formula  space group  method  result
LiAcSi  P6<sub>3</sub>/mmc  r2SCAN  first-neighbor distance r(Li–Si) 2.67 Å; first-neighbor distance r(Li–Ac) 3.39 Å
MoNiB2  Pnma  r2SCAN  smallest boron–boron separation d<sub>min</sub> 1.77 Å; first-neighbor distance r(Ni–B) 2.02 Å; first-neighbor distance r(Mo–B) 2.32 Å